DFT results

Task: estimate the HSE result for a C–As defect pair ($\mathrm{C_{Si}}$–$\mathrm{As_{Si}}$) in quartz (SiO$_2$) in P3$_2$21 (charge 0, spin 1/2, about C1 symmetry, nucleus: O with 1 Si at 1.62 Å and 1 As at 1.73 Å, 1.73 Å from the atom with the most spin, the lower in isotropic coupling's size of 2 such) (remark: this charge is never the stable one).
Answer: net p spin on the atom (in its PAW sphere) 0.029 electrons

Q: What does HSE give for a Ge-for-N substitution in β-Si$_3$N$_4$ in P6$_3$/m (charge +2, spin 1/2, on the N site with 3 Si at a mean 1.73 Å, about C1 symmetry, nucleus: N with 3 Si at 1.70 to 1.75 Å, 2.83 Å from the atom with the most spin) (remark: this charge is never the stable one)?
A: The net p spin on the atom (in its PAW sphere) is 0.071 electrons.

Q: What does HSE give for a vacancy–C defect pair ($\mathrm{v_{O}}$–$\mathrm{C_{O}}$) in monoclinic HfO$_2$ in P2$_1$/c (charge -1, spin 1/2, on the O site with 4 Hf at a mean 2.20 Å and the O site with 3 Hf at a mean 2.08 Å, about C1 symmetry, nucleus: O with 3 Hf at 2.05 to 2.14 Å, 3.61 Å from the atom with the most spin)?
A: The net p spin on the atom (in its PAW sphere) is 0.012 electrons.

Task: estimate the HSE result for interstitial O next to interstitial O in α-Al2O3 in R-3c (charge +2, spin 1, about C1 symmetry, nucleus: O with 1 O at 1.38 Å and 2 Al at 1.83 to 1.87 Å, 3.19 Å from the atom with the most spin).
Answer: net p spin on the atom (in its PAW sphere) 0.042 electrons